Simulation summary

Compound  Case  Method  Remark  E(adsorbed products) − E(separated reactants) [eV]  net reaction energy with reactants and products at infinite separation [eV]  Gaseous product desorption energy [eV]
TiN(111), with a full layer of O in the places of the next N, and H on one O in three, carrying the product of O-H* + RuCpEt(CO)2 → O-RuEt(CO)2* + CpH  reaction RuEt(CO)2* + H2 → RuH(CO)2* + C2H6, 0.93 nm² cell  optB88-vdW//r2SCAN+rVV10  not checked against measurements; the precursor's own reaction is doubtful  0.88  1.26  0.38